First-principles data

At the RPA@r2SCAN level, LiAsO2 (P4/nmm) shows a ΔH<sub>f</sub> of -1.4 eV/atom. At the vdW-DF2 level, Hf<sub>2</sub>NZr (P4/nmm, tetragonal) shows a ΔH<sub>f</sub> of -0.8 eV/atom. According to PET-OMat-S (machine-learned potential), AsCo<sub>5</sub>Ti (P4/mmm, tetragonal) has a ΔH<sub>f</sub> of -0.1 eV/atom. At the SOGGA level, ZrSn4S7Se3 (P3m1) (remark: doubtful: it includes the strain energy of another functional's geometry) shows a ΔH<sub>f</sub> of -0.6 eV/atom.